DFT results

* vacuum-separated HfO₂ (1̄11) slab containing 6 cation layers and constructed from the monoclinic structure (space group P21/c), 1 substitutional Mg (Hf site, second cation layer) and 1 V_O per 44 Å² supercell, clean slab: r2SCAN on r2SCAN+rVV10 geometries (remark: not checked against measurements) solution energy (taking up rock-salt MgO and giving off monoclinic HfO2) 1.761 eV per Mg, doping-induced change in the vacuum level difference (dopant-side surface minus opposite surface) 0.17 eV